{"formula": "rhombohedral V5Ga2C3", "sg": "R-3m, #166", "xc": "DFT-LDA", "total magnetic moment per atom [μB per atom]": 0.00}
{"formula": "cubic YRh3C", "sg": "Pm-3m, #221", "xc": "r2SCAN meta-GGA", "total magnetic moment per atom [μB per atom]": 0.00}
{"formula": "La3Mg2Ag3In", "sg": "Amm2", "xc": "r2SCAN meta-GGA", "total magnetic moment per atom [μB per atom]": 0.00}
{"formula": "Ru3Rh2", "sg": "P21/m", "xc": "r2SCAN meta-GGA", "total magnetic moment per atom [μB per atom]": 0.00}